DFT results

| Compound | Space group | System | expt. | Method | Result |
|---|---|---|---|---|---|
| CrV$_{2}$O$_{4}$ | I4$_{1}$md, tetragonal | - | - | r²SCAN | net moment 0.00 μB/atom |
| ThMnSbN | P4/nmm, tetragonal | - | - | r²SCAN | volume 21.3 Å³/atom |
| LaY5Ga2O11 | Cm | - | - | a learned potential, on a structure that the potential relaxed and DFT didn't | volume by a learned potential, on a structure that it relaxed and DFT didn't 14.30 Å³ per atom; formation energy by a learned potential, on a structure that it relaxed and DFT didn't -3.459 eV per atom; energy above rivals by a learned potential, on a structure that it relaxed and DFT didn't 94 meV per atom |
| Ni$_{4}$Mn$_{5}$F$_{18}$ | P321, trigonal | transition: Curie | - | r²SCAN+U fit to orders | mean-field Curie temperature by the fit to orders 116 K; Curie-Weiss temperature by the fit to orders -85 K; magnon bandwidth by the fit to orders 39 meV; spin-wave stiffness by the fit to orders 67 meV Å² |
| Ca3NF3 | Pm-3m | - | - | r²SCAN | density 2.91 g/cm³; energy above competing phases 33 meV/atom; cohesive energy 5.03 eV/atom |
| Mn$_{2}$O$_{3}$ | Fdd2, orthorhombic | - | Mn2O3 (phase not stated): density = 4.89 g/cm³ (298 K) | r²SCAN+U+rVV10 | density 5.24 g/cm³; energy above competing phases 54 meV/atom |
| Tl$_{3}$CdSbO$_{5}$ | P1, triclinic | - | - | r²SCAN+rVV10 | density 8.17 g/cm³; energy above competing phases 47 meV/atom; cohesive energy 3.72 eV/atom |
| Ti$_{5}$Al$_{3}$N | P6$_{3}$/mcm, hexagonal | - | - | r²SCAN | largest atomic moment 0.43 μB; magnetisation 0.00 T; size of the spin polarisation at Fermi level 0.0 %; lead of parallel spins over the best other order -6 meV per magnetic atom |